First-principles data

Within r2SCAN, cubic zinc peroxide is found to have a largest principal value of the r2SCAN BTE lattice thermal conductivity tensor at room temperature of 12.86 W/m·K and a relative increase in r²SCAN κ_lat at room temperature on removing phonon-isotope scattering of 2.25 %.
Within r2SCAN, sphalerite-type cadmium telluride is found to have an ion-clamped dielectric constant (r²SCAN) of 7.52. Experimentally, it has an electronic permittivity of 7.3 (single crystal, 293 K, polished on cloth, infrared reflectivity).
Al₉Ir₃Ca₂ [Cmcm] was studied in r2SCAN, where its intraband plasma energy at the r2SCAN level equals 3.38 eV, its 300 K resistivity of 8-nm-wide square nanowires calculated with the r²SCAN functional equals 44.5 micro-ohm cm, its resistivity due to phonon scattering at 77 K, calculated with Ziman's formula equals 4.73 micro-ohm cm, its r2SCAN Drude scattering time τ at room temperature equals 12.3 fs, its temperature coefficient of the phonon-limited resistivity at room temperature in r2SCAN equals 0.381 % per K and its resistivity ratio of the least conductive to the most conductive direction at the r2SCAN level equals 3.00.
Y3Se2 [R-3m] was studied in r²SCAN+rVV10, where its density ρ equals 5.37 g/cm^3, its decomposition energy (negative if stable) equals -7 meV per atom, its atomization energy per atom equals 5.33 eV/atom and its DOS at the Fermi level equals 0.49 per eV per atom.
In₂ZnSeS₃ [P1] was studied in r2SCAN, where its bulk modulus B equals 38 GPa.
KAuSn [Pnma] was studied in r2SCAN, where its formation enthalpy equals -0.35 eV/atom.
Al₅As₃S₃ [Pmm2] was studied in G0W0 from r²SCAN (with r²SCAN's spin-orbit coupling added), where its calculated G0W0+SOC direct band gap equals 2.80 eV and its calculated difference between the direct and fundamental band gaps (G0W0+SOC) equals 0.00 eV.
Within r2SCAN, Zn₁₇Ca₂ [R-3m] is found to have a density ρ of 6.59 g/cm^3, a decomposition energy (negative if stable) of 15 meV per atom, an atomization energy per atom of 1.73 eV/atom and a DOS at the Fermi level of 0.31 per eV per atom.
AgCd2InS4 [Pmn21] (temperature: 600, bands: hse06, carriers: holes, doping: 19) was studied in AMSET without the carriers' screening of phonons (r²SCAN's bands fitted to HSE06's, with spin-orbit coupling), where its AMSET-predicted Seebeck coefficient α at nh = 10¹⁹ cm⁻³ and T = 600 K equals 480 μV/K, its p-type PF_max (AMSET, 600 K) equals 7.9 μW/(cm K²), its maximum p-type power factor along the best axis at 600 K from AMSET equals 9.2 μW/(cm K²), its p-type power factor anisotropy at 600 K (AMSET, best-axis peak over worst-axis value at the same doping) equals 1.3 and its figure of merit zT at 600 K and optimal hole doping, using an assumed value of κl equals 0.38.
Within HSE06, on the structure from r²SCAN+U, of the electrons alone, at long wavelengths, V₄SrO₉ [P4/n] is found to have a birefringence of 0.007 and a refractive index of 1.876.
Within a photodiode's simulation (drift-diffusion, with HSE06's gap and AMSET on r²SCAN's bands), AlVO4 [P-1] is found to have a photodetector bandwidth of 0.65 GHz, a bandwidth-efficiency product of 0.65 GHz, a photodiode saturation current density of 47.7 A/cm² and a QE at 193 nm of 100 %.
Within anisotropic Eliashberg theory in r²SCAN, PbMgLu [I4/mmm] is found to have an anisotropic Eliashberg Tc (r2SCAN) of 0.0 K.
Fe4Ir [I4/m] was studied in time-dependent r²SCAN, where its main peak position of the TDDFT energy-loss function equals 26.1 eV.
CdSb₂ [I4₁22] was studied in r²SCAN+rVV10, where its κL along a at room temperature (BTE, r2SCAN) equals 1.33 W/m·K, its BTE-calculated b-direction phonon thermal conductivity κph at room temperature in r2SCAN equals 1.33 W/m·K, its c-axis κ_lat at room temperature from first-principles Boltzmann transport (r²SCAN) equals 2.50 W/m·K, its MFP below which phonons contribute 50% of κ_lat at room temperature (r²SCAN, BTE) equals 43.8 nm, its r2SCAN-BTE orientationally averaged lattice thermal conductivity at room temperature in the isotopically pure limit equals 1.73 W/m·K and its Γ_4ph/Γ_total of heat-carrying phonons at room temperature (r2SCAN, BTE) equals 15.0 %.
Within HSE06, Sc₄Sr₃O₉ [R3] is found to have a formation enthalpy of -3.36 eV/atom.
C36 Laves phase Ni₂Mg was studied in r2SCAN, where its bulk modulus B equals 137 GPa.